First-principles data

With HSE06 ΔSCF, we obtain for the mean line of the regular In atoms inside the bixbyite In2O3 in a stack of Al2O3 (amorphous) on In2O3(001) (bixbyite) (remark: one small model of the interface) a difference of the In 3d binding energy from that of gaseous InCl3 (the solid's counted from the valence band maximum of bixbyite In2O3, and the gas's from the vacuum level) of -11.67 eV.

Calculations on the mean line of the regular In atoms inside the InP in a stack of HfO2 on the In-terminated InP(001) surface with HSE06 ΔSCF (remark: one small model of the interface) yield a difference of the In 3d binding energy from that of gaseous InCl3 (the solid's counted from the valence band maximum of InP, and the gas's from the vacuum level) of -9.76 eV.